Computed values

Crystal, Symmetry, Functional, Result
Ca3ZnGa2, P4/mmm, r2SCAN, atomic volume 24 Å³/atom
BaMgSbH, P3m1, r2SCAN+rVV10 shifted to the HSE06 gap, n⊥c (λ = 589 nm) 3.30; index of refraction along c at a wavelength of 589 nm 3.08
C10H12BrNO3, P2_1, r2SCAN+rVV10, ΔE(VB1–VB2) 0.00 eV
Mg2NiCuGa4, Amm2, r2SCAN, B0 91 GPa
Sc2MgZr, R3m, r2SCAN, "ħω_p 2.48 eV; RMS Fermi velocity 2.64 ×10⁵ m/s; ρλ 23.4 ×10⁻¹⁶ Ω m²; ħω_p,min 1.23 eV; maximum Drude plasma frequency 2.91 eV; ρλ along the most favorable axis 17.5 ×10⁻¹⁶ Ω m²"
Na4DyPu3S8, R-3m, r2SCAN, local magnetic moment on Pu excluding 4f moments 4.74 Bohr magnetons
CdBiSb, P1, r2SCAN+rVV10, interband contribution to ε2 at 0.5 eV 96; interband contribution to ε2 at 0.75 eV 63; interband contribution to ε2 at 1 eV 54; interband contribution to ε2 at 1.25 eV 51; interband contribution to ε2 at 1.5 eV 44; interband contribution to ε2 at 2 eV 23
TiTaMnCo, F-43m, r2SCAN, calculated band-gap energy (incl. SOC) 0.00 eV